First-principles data

the (110) RuCoAl$_{2}$ surface [P4/mmm] (8.2 Å film) was studied in RPBE (remark: doubtful: it includes the strain energy of another functional's geometry), where its surface energy γ equals 2.0 J m-2.
Within PBEsol, the (11-20) surface of Ca2SbCl [P3m1] (4.6 Å film) is found to have a surface energy γ of 0.4 J m-2.
the (11$\bar{2}$0) InBP$_{2}$ surface [R3m] (5.5 Å film) was studied in PET-MAD-S 1.6 (machine-learned potential), where its surface energy γ equals 0.3 J m-2.
the (110) zinc-blende TaC surface (5.1 Å film) was studied in PBE (remark: doubtful: it includes the strain energy of another functional's geometry), where its surface energy γ equals 2.3 J m-2. In experiments on TaC (phase not stated), the mean surface energy is 1.29 J/m² (1373 K).
the (110) MnCoAl$_{2}$ surface [P4/mmm] (7.9 Å film) was studied in PBEsol, where its surface energy γ equals 2.3 J m-2.
A (001) slab of lautite (CuAsS) (10.7 Å film) was studied in LDA (remark: doubtful: it includes the strain energy of another functional's geometry), where its surface energy γ equals 1.3 J m-2.
Within LDA, the (11-20) surface of SiPb [P63mc] (8.8 Å film) (remark: doubtful: it includes the strain energy of another functional's geometry) is found to have a surface energy γ of 0.7 J m-2.
the (001) scheelite-type CaMoO$_{4}$ surface [I4$_{1}$/a] (8.7 Å film) was studied in PBEsol (remark: doubtful: it includes the strain energy of another functional's geometry), where its surface energy γ equals 0.5 J m-2.